Crystal; System; Method; Remark; Zn 2p3/2 binding energy (referenced to the vacuum level of the adsorbate-free surface, calibrated to one measured line) [eV]
hydroxylated (0001) slab of wurtzite ZnO (bridging OH: 5.6 nm⁻²); "surface Zn atom (bonded to 3 O, and to F of the adsorbate; 1.4 Å below the adsorbate-free surface's top heavy atom) beside intact adsorbed MoF6, areal coverage of 0.92 per square nanometer"; r2SCAN ΔSCF on r2SCAN+rVV10 geometries; "its lab check passed, but had no case like this; the slab has an unscreened polarization field; partly dissociated, with a bond stretched by over 18%; the slab's own field lowers the top's lines by roughly 0.2 eV against the substrate's; its calibration, in a metal, may not carry over; a bond of the surface opens"; 1024.01